DFT results

RPBE on r2SCAN geometries predicts that Rh migration by the vacancy mechanism in ZrN (Fm-3m) (on N's site, paired with a vacancy of N) (remark: the same calculation in r2SCAN missed its lab check) has an extrinsic diffusion activation energy (fixed vacancy concentration) of 3.02 eV.
harmonic transition-state theory on optB88-vdW//rev-vdW-DF2 predicts that the reaction ScCl3* + Si* → ScCl2* + SiCl* on Sc/Si-terminated ScSi(010) (axes c < a < b) (remark: the same calculation in rev-vdW-DF2 missed its lab check on barriers; a bond is so stretched that an adsorbate may be little more than its pieces; close to its periodic image, so may depend on the cell's size) has a log10 of the backward rate constant in site⁻¹ s⁻¹ at 300 °C and unit coverages of 5.3.
HSE06 on r2SCAN geometries predicts that cubic BN (F-43m) containing 5.3×10²¹ cm⁻³ substitutional Se on N sites (6.25% site fraction) (periodic charge-neutral doping, pristine r2SCAN lattice constants, SOC not included) (remark: this method missed its lab check) has a calculated ΔE_g on doping (host-like band edges) of -0.883 eV.
HSE predicts that an Au-on-La substitution (Au(La)) in hexagonal La2O3 (remark: spin-orbit coupling matters here, and is left out; less sure for a partly filled d or f shell; r2SCAN misplaces the host's 4f levels; the carriers may be the host's own; a charge may not be stable; the host's gap may be too narrow) has a (+2/+3) thermodynamic transition level above the valence band edge of 0.79 eV, a (+2/+3) thermodynamic transition level below the conduction band edge of 4.44 eV, a (0/+2) thermodynamic transition level above the valence band edge of 1.27 eV and a (0/+2) thermodynamic transition level below the conduction band edge of 3.96 eV.
LAK on r2SCAN geometries predicts that an O atom (bonded to 3 Ga; 2.93 Å from the defect) at interstitial H (charge -1; as H on metal; nearest metals In at 1.7 Å, Ga at 2.3 Å, Ga at 2.7 Å, Ga at 2.9 Å and Ga at 3.0 Å) in amorphous In-Ga mixed oxide with a molar In-to-Ga ratio of 1:5 (remark: such values missed their lab check; a learned potential made the glass; usually not the lowest form at this charge; includes a lasting rearrangement of the glass) has a ¹⁷O quadrupole coupling C_Q (eQV_zz/h) of 5.56 MHz.
HSE06 on r2SCAN geometries gives an O atom (bonded to 3 Ga at 1.88 to 1.99 Å) in amorphous Ga-Zn mixed oxide with a molar Ga-to-Zn ratio of 2:1 (pristine, quenched model 6) (remark: such values missed their lab check; a learned potential made the glass) a ¹⁷O quadrupole coupling C_Q (eQV_zz/h) of 5.00 MHz.
PBEsol on HSE06 geometries predicts that a Mg-on-Zr substitution complexed with a Nb-on-Zr substitution (Mg(Zr)–Nb(Zr)) in monoclinic ZrO2 (P21/c) (charge -2, spin 1/2, about C1 symmetry, nucleus: Mg with 6 O at 2.04 to 2.28 Å, part of the defect, 3.16 Å from the atom with the most spin) has a ²⁵Mg quadrupolar coupling constant C_Q of 3.40 MHz and a N↑ − N↓ in the atom's Voronoi cell of 0.001 electrons.
harmonic transition-state theory on optB88-vdW//rev-vdW-DF2 predicts that the reaction CH3C(O)CHCCCH* + O* → CH2C(O)CHCCCH* + OH* on the Rh(100) surface (remark: the same calculation in rev-vdW-DF2 missed its lab check on barriers) has a log10 of the forward rate coefficient in s⁻¹ per surface site at 200 °C, for unit coverages of the reactants of 3.3, a log10 of the forward rate coefficient in s⁻¹ per surface site at 300 °C, for unit coverages of the reactants of 4.8, a log10 of the forward rate coefficient in s⁻¹ per surface site at 400 °C, for unit coverages of the reactants of 5.9 and a log10 of the backward rate constant in site⁻¹ s⁻¹ at 300 °C and unit coverages of 4.1.
PBEsol on rescaled r2SCAN geometries predicts that Br trapped at a vacancy of Al in TiAl (P4/mmm) (remark: not checked against measurements; run without spin, though r2SCAN would give the crystal moments) has a base-10 logarithm of the number of vacancies per host atom needed to bind half of the bromine atoms at 100 °C of -60.2, a base-10 logarithm of the number of vacancies per host atom needed to bind half of the bromine atoms at 400 °C of -34.1 and a base-10 logarithm of the number of vacancies per host atom needed to bind half of the bromine atoms at 800 °C of -22.0.
HSE06 on r2SCAN geometries gives an In atom (with a share of the trapped electrons; neighbours O at 2.20, 2.28 and 2.45 Å; H at 2.43 Å; nearest metal Zn at 3.08 Å; 1.79 Å from the defect) at an O vacancy holding one H (charge -1; as H on metal; the missing O was bonded to 2 In, 1 Ga and 1 Zn; nearest metals In at 1.8 Å, In at 2.2 Å, Ga at 2.4 Å, Zn at 2.8 Å and Zn at 3.4 Å) in a-In–Ga–Zn–O with cation ratio In:Ga:Zn = 2:1:3 (remark: such values missed their lab check, which had only other elements; a learned potential made the glass; it may ionize in a larger cell; metals trap two of the electrons, and in HSE06 such forms are almost never as stable as charge +1; includes a lasting rearrangement of the glass) a ¹¹⁵In quadrupolar coupling constant C_Q of -308 MHz and a quadrupolar asymmetry of 0.70.
HISS + one-dimensional multiphonon theory with HSE06 coupling gives Ca on Ga's site next to a vacancy of Ga in beta-Ga2O3 (C2/m) (on the Ga site with 4 O neighbours at a mean 1.84 Å and the Ga site with 6 O neighbours at a mean 2.00 Å, net spin 2 μB at charge 0 and 1 μB at charge -1) (remark: the same atoms are lower as another defect; the host also self-traps holes; from an extrapolated curve; depends on where the coupling is taken; such values missed their lab check badly, and real capture can be far faster) a hole capture cross section by direct multiphonon emission at 300 K for the defect in charge state -1 of 1.8e-15 cm².
DD-PBE0 on HSE06 geometries gives a Be-on-Al substitution complexed with a Ti-on-Al substitution (Be(Al)–Ti(Al)) in wurtzite AlN (charge -1, spin 1/2, about Cs symmetry, nucleus: Ti with 5 N at 1.91 to 2.74 Å, part of the defect and with the most spin) (remark: transition-metal guests' couplings missed their lab check; the orbital term is left out, and may be large) a dipolar hyperfine constant T for ⁴⁷Ti (A∥ = a_iso + 2T) of 15.9 MHz.
r²SCAN gives an O atom (bonded to 3 In and 1 Zn; 3.20 Å from the defect) at interstitial H (charge -1; as a hydroxyl; nearest metals In at 2.6 Å, In at 2.7 Å, In at 3.2 Å, In at 3.2 Å and In at 3.4 Å) in amorphous In-Zn mixed oxide with a molar In-to-Zn ratio of 1:1 (remark: not checked against measurements; a learned potential made the glass; it may ionize in a larger cell; metals trap two of the electrons, and in HSE06 such forms are almost never as stable as charge +1; without the cell's charged background, about 0.2 eV higher per unit of positive charge; with the core hole its sign may differ) an initial-state ΔBE(O 1s) vs. the O mean in the defect-free film of 0.05 eV and a ΔE_B(O 1s, initial state) with respect to the same site in the defect-free cell of -0.35 eV.
GGA-PBEsol gives the band of the O-H stretch of hydrogen-bonded OH bonded to Si (the lower in wavenumber of 2 such; one mode per cell) at the reacting site before the step Ta-O-H* + HfCl4 → Ta-O-HfCl3* + HCl (earlier: TaCl5 binds at O-H and loses Cl as HCl, then H2O replaces the grafted group's Cl with OH, releasing HCl (four times)) on hydroxylated α-cristobalite SiO2(101) (single silanols, 4.9 OH/nm²) (cell covering 1.6 square nanometres) a mean length of the bonds involved in the stretch of 1.025 Å.
rev-vdW-DF2 predicts that the surface reaction MoO2Br2(a) → MoO2Br(a) + Br(a) on the Si termination of tetragonal MoSi2(112) in the presence of 6.5 preadsorbed Br atoms per nm² (1.24 nm² of surface per periodic cell) (remark: this method missed its lab check on clean surfaces' barriers; the surface itself rearranges; it may split as it lands; the layer has a lower arrangement that the search missed; no saddle, and the path may rise further) has a proposed-path barrier height above the adsorbed initial state of 0.82 eV.
LC-ωPBE-D3(BJ)/SMD//B3LYP-D4 predicts that Si–H bond scission by F⁻(aq) in the silicon model cluster SiH(SiH3)2–H (plus 6 explicit H2O, etchant conc. 1 M, proceeding directly with no adduct on a path other than the lowest found) (remark: this method missed its lab check) has a maximum Gibbs energy rise from the reactants or any minimum to a later transition state at 25 °C of 116.3 kJ mol⁻¹.
HSE06-D3(BJ) on r2SCAN+rVV10 geometries predicts that a bilayer of PtSSe (Se-Pt-S from the bottom) on GaS midway between AbbA BcA and AbbA CaB stacking (bottom-up stacking notation, uppercase anions, strained into a commensurate 1×1 cell) (remark: not checked against measurements) has a Δφ (electrostatic potential in vacuum, above minus below) of -843.8 mV.
r²SCAN predicts that sigma-5 (310)[001] symmetric tilt grain boundary in fcc Ir with O impurity (A = 0.94 nm² per solute) (remark: this method missed its lab check) has a segregation energy at the most stable site, relative to a substitutional site in bulk Ir (negative = favorable segregation) of -1.51 eV.
r²SCAN gives a free-standing 1.14 nm thick (001) film of TaP (I41md) (thickness: 8 atomic layers, termination: asymmetric (Ta on top), top-side adsorbate: ordered N at 9 atoms/nm², temperature: 300 K, transport axis: in-plane <100> with the lower conductance) (remark: not checked against measurements; for the clean film: magnetic here, unlike the bulk, perhaps spuriously; for the clean film: functionals differ widely on its moments) a G_bal/G_bal,clean along the same crystal direction of 1.24.
r2SCAN ΔSCF on HSE06 geometries gives a Ga atom (bonded to 3 O at 1.76 to 1.80 Å; 1.8 Å from the defect's centre; 2.7 Å into the amorphous InGaZn4O7 from the interface) at an O vacancy (charge +2; 2.0 Å into the amorphous InGaZn4O7 from the interface) in a stack of all-amorphous HfO2-on-InGaZn4O7 stack (remark: atoms' shifts narrowly missed their lab check; one small model of the interface; includes a wider rearrangement of the stack; atoms move off their sites) a Ga 2p BE shift vs. the same atom without the defect of 0.89 eV.
r²SCAN gives an O atom (bonded to 3 Ga; 3.01 Å from the defect) at an O vacancy (charge 0; the missing O was bonded to 1 Ga and 2 Zn; nearest metals Zn at 1.3 Å, Ga at 1.6 Å, Zn at 1.7 Å, Zn at 3.4 Å and Ga at 3.5 Å) in amorphous Ga-Zn mixed oxide with a molar Ga-to-Zn ratio of 1:2 (remark: not checked against measurements; a learned potential made the glass; with the core hole its sign may differ) an initial-state ΔBE(O 1s) vs. the O mean in the defect-free film of 0.07 eV and a ΔE_B(O 1s, initial state) with respect to the same site in the defect-free cell of -0.08 eV.
HSE06 on r2SCAN geometries predicts that Ge on C's site at the Lomer edge dislocation in C (Fd-3m) (Burgers vector 1/2⟨110⟩, line along ⟨110⟩, glide plane (001), core structure: 5/7 ring, one defect per 10.1 Å of line) (remark: the same calculation in r2SCAN missed its lab check in Si; the crystal between the cell's cores is strongly sheared) has a binding energy to the dislocation (positive = attractive) at a Fermi level 0.03 eV above the VBM of 5.60 eV and a binding energy to the dislocation (positive = attractive) at a Fermi level 4.49 eV above the VBM of 5.60 eV.
r2SCAN+rVV10 gives a single Cr adatom on bare Si(100), with buckled dimers (p(2×2)) (remark: this method missed its lab check on metal adatoms; the adatom is metastable, as it's lower once it enters or rearranges the surface) an adatom adsorption energy, E_ads = E(slab+atom) − E(slab) − E(atom) of -2.883 eV.
dielectric-dependent range-separated hybrid r2SCAN predicts that a single Ge atom adsorbed on a suspended 2H-MoTe2 monolayer (remark: a charge is only barely stable) has a stable charge state at midgap Fermi level of 0.00 e, a most positive stable charge state of 2 e and a lowest thermodynamically stable charge state of -1 e.
r2SCAN + T-matrix and Boltzmann transport gives a Sn-on-As substitution (Sn(As)) in zinc-blende InAs (1 × 10^20 defects per cm^3, each with charge +1 and 2 unpaired electrons, no phonon scattering by free carriers) (remark: this method missed its lab check on dopants that give free carriers; the defect's scattering is probably a little low; leaves out scattering by the defect's spin or reorientation; rough, as its electronic state depends on the k-points; the host's gap nearly or wholly closes in this functional; sensitive to a small gap between the defect's levels) a suppression of the phonon thermal conductivity at 300 K of 51 % and a defect-induced thermal resistivity at 300 K of 42 m K/kW.
optB88-vdW//rev-vdW-DF2 predicts that the CH3CHO adsorbate on the Al/Ru-terminated RuAl(110) facet (remark: the same calculation in rev-vdW-DF2 missed its lab check on binding energies) has a harmonic Gibbs free energy of adsorption at 10 Pa and 200 °C of -0.17 eV, a harmonic Gibbs free energy of adsorption at 10 Pa and 300 °C of 0.10 eV and a harmonic Gibbs free energy of adsorption at 10 Pa and 400 °C of 0.37 eV.
RPBE on r2SCAN geometries gives the recoil ejection of H from the surface of Si0.5Ge0.5(100)-(2×1):H surface (initially one H per dimer atom) with HCl added at a coverage of 2.4 nm⁻² (H coordinated to 1 Ge of the surface, topmost atom 1.84 Å higher, H kicked straight out along the normal, lateral cell area 1.22 nm², 0 K) (remark: not checked against measurements) an unrelaxed removal energy of neutral H (all atoms fixed) of 2.95 eV.
ωB97X-D3(BJ) gives the transition state of the gas-phase ligand exchange Mo(CH2CHCH2)Cp(CO)2 + GeH4 → MoHCp(CO)2 + GeH3CH2CHCH2 (singlet pathway, elementary step 1 of 2) a Ge–C separation for the bond created by the reaction of 3.82 Å and a bond order (Mayer) of the Ge–C bond formed on going from reactants to products of 0.00.
r²SCAN gives an O atom (bonded to 3 In; 3.01 Å from the defect) at interstitial H (charge -1; as H on metal; nearest metals Zn at 1.6 Å, Ga at 1.8 Å, In at 2.8 Å, In at 3.1 Å and In at 3.3 Å) in a-In–Ga–Zn–O with cation ratio In:Ga:Zn = 2:1:2 (remark: not checked against measurements; a learned potential made the glass; usually not the lowest form at this charge; without the cell's charged background, about 0.2 eV higher per unit of positive charge; with the core hole its sign may differ) an initial-state ΔBE(O 1s) vs. the O mean in the defect-free film of -0.49 eV and a ΔE_B(O 1s, initial state) with respect to the same site in the defect-free cell of 0.00 eV.
RPBE//r2SCAN+rVV10 gives the etch step (*Ge)2(*GeH)Ge(OH) + H2O(g) → (*Ge)2Ge(OH)2 + *GeH2 (H2O breaking the Ge-Ge dimer bond) on (2×1)-reconstructed Ge(100) surface with one OH/H pair on every dimer and all OH on the same side of the row (the Ge whose 2.51 Å bond is severed, initially bonded to O (1.80 Å) and Ge (2.44, 2.45, 2.51 Å), simulation cell of 1.28 nm²) (remark: not checked against measurements) an E_ads of the reactant (negative if bound) of -0.30 eV and a ΔE (separated reactants → product) of 0.41 eV.
HSE06 on r2SCAN geometries predicts that an O atom (bonded to 2 In and 1 Ga at 1.90 to 2.18 Å) in amorphous In-Ga mixed oxide with a molar In-to-Ga ratio of 3:1 (pristine, quenched model 7) (remark: such values missed their lab check; a learned potential made the glass) has a ¹⁷O quadrupole coupling C_Q (eQV_zz/h) of 4.74 MHz.
RPBE//r2SCAN+rVV10 gives the reaction Y(HCOO)2* + F* + HCOOH(g) → Y(HCOO)3* + HF(g) at a top Y atom (originally bonded to 3 O and 3 F) on fluorinated bixbyite Y2O3(111), with 3.1 F per nm² (1.94 nm² cell) (remark: not checked against measurements; a state may be metastable) a ligand uptake energy (negative = exothermic) of 0.57 eV.